Computed values

* monoclinic Zn₄(P₂S₆)₃ [C2/m]: HSE calculated least direct gap 2.82 eV, calculated band gap with spin-orbit coupling 2.77 eV
* monoclinic GdY₃O₆ [C2]: r²SCAN gap slope with pressure 17.6 meV/GPa, calculated gap slope with log volume -2.58 eV, calculated least direct gap slope with log volume -2.77 eV, log moment slope with log volume 0.02, hydrostatic bulk modulus 147 GPa
* tetragonal LaCo₂Al₂B [P4/mmm]: r²SCAN states at the Fermi level per eV per atom of its element (La 5d) 0.73, states at the Fermi level per eV per atom of its element (La 4f) 0.054, states at the Fermi level per eV per atom of its element (Co 3d) 0.43, states at the Fermi level per eV per atom of its element (Al 3p) 0.27, states at the Fermi level per eV per atom of its element (B 2p) 0.11
* TiPd5Sb [P4/mmm]: r²SCAN quadrupole coupling size (Sb) 17.3 MHz, highest NQR line (Sb) 5.18 MHz
* tetragonal TbHoZn₂As₂O₂ [P4mm]: r²SCAN shifted to the HSE06 gap refractive index at long wavelengths 3.03, electronic permittivity 9.15, refractive index at 589 nm 3.40, birefringence at long wavelengths 0.173, birefringence at 589 nm 0.331, onset of direct absorption at 1 per μm 2.45 eV
* monoclinic Hf₂Fe₂Si₂C [C2/m]: r²SCAN bulk modulus 166 GPa
* monoclinic K₃YNp₂S₆ [C2/m]: r²SCAN+rVV10 shifted to the HSE06 gap calculated onset above band gap 0.21 eV, onset of direct absorption at 10 per μm 2.06 eV, direct absorption at 589 nm 11 per μm, efficiency of an ideal solar cell 0.5 μm thick by direct absorption 23.3 %
* CoMnB2O5 [P-1]: r²SCAN+U formation energy -2.2 eV/atom
* monoclinic Fe₂AsI₈ [Cm]: r²SCAN+U+rVV10 mean Bader charge (Fe) 1.07 e, mean Bader charge (As) 0.64 e, mean Bader charge (I) -0.35 e
* orthorhombic Y₃Zn₃Si [Imm2]: r²SCAN resistivity times mean free path along worst axis 47.3 ×10⁻¹⁶ Ω m², spin polarisation of current 6 %
* monoclinic Ca₃AuSn₃ [C2/m], recoil-free γ-ray resonance absorption by tin-119: r²SCAN mean isomer shift against CaSnO3 or SnO2 1.93 mm/s
* monoclinic K₄As₂O₅ [Cm]: r²SCAN electron mass (at 8° from [101]) 0.85 m_e, electron mass (along b) 3.0 m_e, electron mass (at 21° from [10−1]) 6.0 m_e